Simulation summary

formula	space group	case	functional	remark	result
rutile SnO2	P42/mnm	Ge on Sn's site, neutral, 1e20 defects/cm³	HSE06 (partly with r2SCAN force constants) + T-matrix and Boltzmann transport	the same calculation in r2SCAN missed its lab check	mean phonon-defect scattering rate from the mass change alone (1.5 THz) 0.12 ns⁻¹; mean phonon-defect scattering rate from the mass change alone (2 THz) 0.41 ns⁻¹; mean phonon-defect scattering rate from the mass change alone (3 THz) 2.8 ns⁻¹; mean phonon-defect scattering rate from the mass change alone (4 THz) 16 ns⁻¹; mean phonon-defect scattering rate from the mass change alone (6 THz) 28 ns⁻¹; mean phonon-defect scattering rate from the mass change alone (8 THz) 19 ns⁻¹
Si on the Sc site at the coincidence interface between Al<sub>3</sub>Sc(111) and O-terminated α-quartz SiO<sub>2</sub>(0001)	-	area per solute 0.87 nm², supercell with 3:4 surface cells, rotation angle 30°, in-plane strains in SiO<sub>2</sub> of 1.7% and 1.7%	r²SCAN	this method missed its lab check; an idealized interface, with no sites tried inside the SiO2; the partner has distorted; a lower structure may exist; the conductor would break within itself first; the fracture surfaces are metastable; the bare oxygen-rich face may have a lower form	Rice-Wang change in the work of separation per solute atom (negative if embrittling) (solute on the Al3Sc fracture surface) -0.21 eV; change in the work of separation per area (solute on the Al3Sc fracture surface) -0.04 J/m²
amorphous InGaZnO4 of low density (4.75 g/cm³)	-	Ga atom (bonded to 4 O; 3.98 Å from the defect) at interstitial H (charge -1; as H on metal; nearest metals Zn at 1.7 Å, In at 2.2 Å, In at 2.2 Å, Ga at 2.9 Å and In at 3.3 Å)	HSE06 on r2SCAN geometries	such values missed their lab check; a learned potential made the glass; usually not the lowest form at this charge; includes a lasting rearrangement of the glass	quadrupole coupling C_Q of ⁷¹Ga 23.0 MHz
two-atom system of uncharged Pd and Hf in free space	-	unrestricted formalism, lowest electronic state obtained	scalar-relativistic r2SCAN	-	expectation value of S² (1.4 Å apart) 2.01; expectation value of S² (1.5 Å apart) 2.01; expectation value of S² (1.6 Å apart) 2.02; expectation value of S² (1.8 Å apart) 2.02; expectation value of S² (2 Å apart) 2.02; expectation value of S² (2.2 Å apart) 2.03